* the reaction cyclo[C(CH2CH3)(SiH)CHCHCHCH]* → (EtCp)* + SiH* on Si-terminated IrSi(011) (axes b < a < c): rev-vdW-DF2 (remark: this method missed its lab check; no saddle, as the path falls straight to the products) energy of the proposed path's top above the adsorbed reactant 0.49 eV
* zircon-type ZrSiO$_{4}$, fluorine dopant on an oxygen site complexed with a hydrogen interstitial, ground-state configuration in each charge state: r²SCAN (remark: the pair may not be bound; not checked against measurements) lowest principal value of the elastic dipole (positive if it expands the crystal) (charge +2, Fermi level at the valence band top) -1.3 eV, middle principal value of the elastic dipole (positive if it expands the crystal) (charge +2, Fermi level at the valence band top) 6.1 eV, highest principal value of the elastic dipole (positive if it expands the crystal) (charge +2, Fermi level at the valence band top) 13.4 eV
* 4H-silicon carbide, magnesium dopant on a silicon site complexed with a carbon monovacancy, 4H polytype, charge +1, spin 1/2, on the hexagonal site of Si and the quasi-cubic site of C, about C1 symmetry, nucleus: C with 4 Si at 1.88 to 1.89 Å, 2.91 Å from the atom with the most spin, the highest in isotropic coupling's size of 3 such: HSE06 principal ¹³C hyperfine value (smallest in size) 7.03 MHz, principal ¹³C hyperfine value (middle in size) 7.26 MHz, principal ¹³C hyperfine value (largest in size) 25.1 MHz, core-polarization part of the isotropic ¹³C hyperfine coupling -6.40 MHz
* gaseous SnH2(thf), name: dihydrido(tetrahydrofuran)tin: r2SCAN-D4//ωB97X-D3(BJ) (remark: not checked against measurements) vertical ionization energy 7.60 eV, adiabatic ionization energy (the cation is in loosely held pieces) 6.68 eV, adiabatic electron affinity (the anion is in loosely held pieces) 0.88 eV, anion vertical detachment energy (the anion is in loosely held pieces) 1.58 eV
* a-SiO$_{2}$ with a surface OH coverage of 4.1 per nm², reaction [CH3O3S]* + Hf(NMe2)4 → NMe2* + [CH3O3S]Hf(NMe2)3 (Hf(NMe2)4 = tetrakis(dimethylamido)hafnium) at a full inhibitor layer of methanesulfonic acid (bound by MeSO3H + OH* → CH3SO3* + H2O; 3.4 per nm²), less one molecule per cell,, 1.45 nm² slab cell, gas phase at 10 Pa: transition-state theory on r2SCAN+rVV10 (remark: not checked against measurements; a higher saddle may lie on the way; an unconfirmed saddle; one patch of a glass that a learned potential made; the slab has a lower form; with estimated vibrations) log10 of the prefactor of the reaction from the adsorbed state in s⁻¹ (250 °C) 14.2, log10 of the rate constant of the reaction from the adsorbed state in s⁻¹ (250 °C) 11.8
* molybdenum (Im-3m), manganese as a solute on the (110) face, (5 4 -1) vicinal slab, no reconstruction, steps ∥ [1-11], terraces 11.5 Å across, 1 step-bound Mn adatom/8.1 Å of step: RPBE on rescaled PBEsol geometries magnetic moment of Mn 3.6 μB
* amorphous InGaZnO$_{4}$ cooled from the melt at 270 K/ps, O atom (bonded to 1 In and 3 Zn; 3.37 Å from the defect) at interstitial H (charge -1; as H on metal; nearest metals Zn at 1.7 Å, In at 1.8 Å, Ga at 2.5 Å, Zn at 3.3 Å and Zn at 3.3 Å): r²SCAN (remark: not checked against measurements; a learned potential made the glass; usually not the lowest form at this charge; without the cell's charged background, about 0.2 eV higher per unit of positive charge; with the core hole its sign may differ) initial-state O 1s binding-energy shift (relative to its element's mean in the defect-free film) 0.00 eV, initial-state O 1s binding-energy shift (relative to the same atom without the defect) 0.05 eV
* one chromium atom on an unsupported, defect-free monolayer of 1H-MoS$_{2}$, at the highest point of the minimum-energy path through the sheet: r2SCAN+rVV10 deformation energy of the sheet 4.84 eV
* non-crystalline In–Ga–Zn oxide with [In]:[Ga]:[Zn] = 1:3:2, nearest metal to an H on metal at interstitial H (charge -1): r2SCAN ΔSCF (remark: not checked against measurements; a learned potential made the glass; without the cell's charged background, about 0.2 eV higher per unit of positive charge; some sites aren't minima in HSE06; some sites include a lasting rearrangement of the glass; most sites probably have a lower form) core-level Zn 2p binding-energy shift (relative to its element's mean in the defect-free film, mean over 10 sites where that is Zn) -0.08 eV, core-level Zn 2p binding-energy shift (relative to its element's mean in the defect-free film, lowest of 10 sites where that is Zn) -0.42 eV, core-level Zn 2p binding-energy shift (relative to its element's mean in the defect-free film, highest of 10 sites where that is Zn) 0.27 eV
* a-Ga-Zn-O (cation ratio Ga:Zn = 1:1), Ga atom (neighbours O at 1.83, 1.83, 1.84 and 1.87 Å; nearest metal Zn at 3.10 Å; 2.27 Å from the defect) at interstitial H (charge +1; as a hydroxyl; nearest metals Ga at 2.3 Å, Zn at 2.3 Å, Ga at 2.4 Å, Ga at 2.6 Å and Zn at 2.8 Å): HSE06 ΔSCF on r2SCAN geometries (remark: not checked against measurements; a learned potential made the glass; without the cell's charged background, about 0.2 eV higher per unit of positive charge) core-level Ga 2p binding-energy shift (relative to its element's mean in the defect-free film) 0.58 eV
* a free-standing (111) film of 5 cation layers cut from monoclinic (P21/c) ZrO2, with 6 H2O taken up on each face per 49 Å² cell: r2SCAN+rVV10 (remark: not checked against measurements) mean bond length of OH bound to 2 cations (at the surface) 2.14 Å, mean Bader charge of OH bound to 2 cations (at the surface) -0.69 e, mean Bader charge of H2O bound to no cations (at the surface) 0.00 e, mean bond length of H2O bound to 1 cation (at the surface) 2.33 Å, mean Bader charge of H2O bound to 1 cation (at the surface) -0.01 e
* one adsorbed Cu atom at a B-type step (triangular microfacet) of Cu(111) with an alternating Cu–Ti step edge: transition-state theory on PBEsol (remark: the same calculation in r2SCAN+rVV10 missed its lab check on barriers; the added element's arrangement is assumed; only a scale, as the barrier is under 3 kT) rate per path of hopping on the terrace (25 °C) 2.3e+11 s⁻¹, rate per path of hopping on the terrace (100 °C) 3.6e+11 s⁻¹, rate per path of hopping on the terrace (250 °C) 5.9e+11 s⁻¹, rate per path of hopping on the terrace (400 °C) 7.8e+11 s⁻¹
* amorphous In-Ga-Zn oxide (In:Ga:Zn = 1:2:1), O atom (bonded to 1 In, 1 Ga and 1 Zn at 1.77 to 2.06 Å), defect-free, quenched sample 4: HSE06 on r2SCAN geometries (remark: such values missed their lab check; a learned potential made the glass) quadrupole coupling C_Q of ¹⁷O 4.54 MHz
* (Mg, Zr)-codoped AlN in the rocksalt structure (8.33% and 8.33% of cation sites, respectively), fully relaxed, single Al$_{40}$Mg$_{4}$Zr$_{4}$N$_{48}$ SQS: PBEsol (remark: the same calculation in r2SCAN+rVV10 missed its lab check) energy relative to the wurtzite phase 137.7 meV per formula unit
* gas-phase dissociative ionization e⁻ + Ru(acac)2(CO) → Ru(acac)2⁺ + CO + 2 e⁻, acac: acetylacetonato: ωB97M-V//ωB97X-D3(BJ) (remark: not checked against measurements) thermochemical threshold energy at 0 K 8.08 eV
* O vacancy near the amorphous ZrO$_{2}$/amorphous Al$_{2}$O$_{3}$ interface, site with 1 Al and 2 Zr neighbors in amorphous Al$_{2}$O$_{3}$, 0.1 Å away from interface 1, electron chemical potential at the a-ZrO$_{2}$ VBM, with respect to O$_{2}$ molecules: r²SCAN (remark: one site in one model; a nearby site is lower; a lower state of another sort isn't counted; not checked against measurements) formation energy (charge 0) 6.80 eV
* O-deficient, Ga-doped monoclinic ZrO$_{2}$ (P21/c), 6.25% of cation sites holding Ga and 1.56% of O sites empty for charge neutrality, lattice-matched to the polar phase's (001) plane under -3% biaxial strain, own minimum-energy orientation, cation disorder from a single Zr$_{30}$Ga$_{2}$O$_{63}$ SQS: r2SCAN+rVV10 effective coordination number of Ga 5.2, mean bond length of Ga 1.972 Å, effective coordination number of Zr 6.5, mean bond length of Zr 2.110 Å, effective coordination number of O 3.3, mean bond length of O 2.102 Å
* reaction 6 Al(C2H5)3(g) + Ru(CO)4(g) → RuAl6(s) + 9 C2H4(g) + 9 C2H6(g) + 4 CO(g): CCSD(T) with measured sublimation enthalpies and rev-vdW-DF2's formation energy of the solid reaction enthalpy at 298 K -0.89 eV
* Mo solute atom at the [1-10]-axis Σ11 symmetric tilt CSL boundary on the (113) plane of fcc Rh, 1 solute atom per 0.84 nm²: RPBE (remark: only its sign in r2SCAN was checked against measurements) Rice-Wang change in the work of separation per solute atom (negative if embrittling) (solute at its most stable site on either fracture surface) -0.06 eV
* hydroxylated (-111) surface of monoclinic HfO$_{2}$ with 2.3 terminal and 2.3 bridging OH groups per nm², N atom (bonded to 3 H, and to Hf of the surface; donating an H bond to O) of intact adsorbed NH3, θ = 0.76 nm⁻²: HSE06 ΔSCF on r2SCAN+rVV10 geometries (remark: not checked against measurements) core-level N 1s binding-energy shift (relative to N bonded to 3 H in gaseous NH3) -0.40 eV
* reaction SeI$_{4}$(g) + e⁻ → SeI$_{3}$⁺(g) + I⁻(g) + e⁻: ωB97M-V//ωB97X-D3(BJ) (remark: not checked against measurements) thermochemical threshold energy at 0 K 5.03 eV
* hydrogen-containing amorphous carbon (36 at.% H, cell formula C$_{96}$H$_{54}$), one triplet O2 molecule, guest at the saddle point, in the migration bottleneck of one glass model, centred 1.8 Å from the nearest atom before gas insertion, tightest contact O to H 1.86 Å: r2SCAN+rVV10 (remark: the glass is a bond-switching model; the search can miss sites where the gas takes an electron or reacts; another electronic state may be lower; a lower path may be missing) Bader charge of the molecule -0.18 e, share of the free molecule's spin that stays on it 0.90, bond length in the molecule 1.242 Å, largest displacement of an atom of the glass 0.28 Å, strain energy of the glass 0.22 eV
* Ti/C co-substituted wurtzite Al$_{0.67}$Sc$_{0.33}$N (2.08% of cation sites Ti, 2.08% of anion sites C), unstressed single-domain crystal, disorder represented by a single Al$_{31}$Sc$_{16}$TiCN$_{47}$ quasirandom cell: r²SCAN (remark: not checked against measurements) elastic constant C11 311 GPa, elastic constant C12 148 GPa, elastic constant C13 132 GPa, elastic constant C33 206 GPa, elastic constant C44 104 GPa
* WC-type tantalum mononitride: PBEsol (remark: not checked against measurements) electron-phonon coupling constant λ 0.0364, transport electron-phonon coupling constant λ_tr (along a) 0.0369, transport electron-phonon coupling constant λ_tr (along c) 0.0397, logarithmic average phonon energy ω_log 18.7 meV
* Sn interstitial in hydrogenated amorphous silicon nitride (a-SiN:H, 20 at.% H), average of the lowest-energy sites of the cells: r²SCAN (remark: not checked against measurements; the glass is a bond-switching model; the guest binds to a flaw of the glass in some cells; inside a band) transition level above valence band (+4/+2) -0.42 eV
* amorphous In-Ga-Zn oxide (In:Ga:Zn = 5:1:3), O atom (bonded to 2 In and 2 Zn at 1.94 to 2.22 Å), defect-free, quenched sample 2: r²SCAN (remark: such values missed their lab check; a learned potential made the glass) quadrupole coupling C_Q of ¹⁷O 3.02 MHz, field-gradient asymmetry η 0.47
* Ti(OiPr)4 adsorbed on Ge(100)-(2×1), with one H on each dimer atom, coverage 0.39 per nm², intact: r2SCAN+rVV10 (remark: not checked against measurements) adsorption energy (negative if bound) -0.74 eV
* AlN(0001) with 0.75 ML NH$_{2}$ + 0.25 ML NH$_{3}$ on the surface Al atoms, methoxo(methyl)bis(methylcyclopentadienyl)hafnium adsorbed, surface cell area 1.00 nm²: transition-state theory on r2SCAN+rVV10 (remark: not checked against measurements; the polar slab has an unscreened field) Arrhenius activation energy of molecular desorption (250 °C) 0.72 eV, log10 of the prefactor of molecular desorption in s⁻¹ (250 °C) 18.1, log10 of the rate constant of molecular desorption in s⁻¹ (150 °C) 9.5, log10 of the rate constant of molecular desorption in s⁻¹ (250 °C) 11.2, log10 of the rate constant of molecular desorption in s⁻¹ (350 °C) 12.3, log10 of the rate constant of molecular desorption in s⁻¹ (450 °C) 13.0
* gas-phase dissociative electron attachment e⁻ + ZnMe(OSiH3) → ZnMe⁻ + SiH3O: r2SCAN-D4//ωB97X-D3(BJ) (remark: not checked against measurements) thermochemical threshold energy at 0 K 3.77 eV
* an O vacancy with 2 N in place of 2 O beside it near the interface of amorphous Al2O3 on amorphous InGaZnO4, 1.2 Å into the amorphous Al2O3 from interface 1: HISS (remark: one site in one model; a metastable level in HSE06; the defect moves or rebonds away from this site; includes a wider rearrangement of the stack; an unsure charge correction; the same calculation in HSE06 missed its lab check) transition level above valence band of amorphous InGaZnO4 (+3/+2) 1.95 eV
* a-Ga-Zn-O (cation ratio Ga:Zn = 1:5), Zn atom (bonded to 4 O; 2.66 Å from the defect) at interstitial H (charge -1; as a hydroxyl; nearest metals Zn at 2.2 Å, Ga at 2.3 Å, Zn at 2.5 Å, Zn at 2.6 Å and Zn at 2.7 Å): r²SCAN (remark: not checked against measurements; a learned potential made the glass; metals trap two of the electrons, and in HSE06 such forms are almost never as stable as charge +1; includes a lasting rearrangement of the glass; without the cell's charged background, about 0.2 eV higher per unit of positive charge; with the core hole its sign may differ) initial-state Zn 1s binding-energy shift (relative to its element's mean in the defect-free film) -0.19 eV, initial-state Zn 1s binding-energy shift (relative to the same atom without the defect) -0.21 eV
* CH$_{3}$OH on Si-terminated CoSi$_{2}$(111): detailed balance with unit sticking on optB88-vdW//rev-vdW-DF2 (remark: the same calculation in rev-vdW-DF2 missed its lab check on binding energies) log10 of the desorption rate constant in s⁻¹ (200 °C) 10.8, log10 of the desorption rate constant in s⁻¹ (300 °C) 11.6, log10 of the desorption rate constant in s⁻¹ (400 °C) 12.2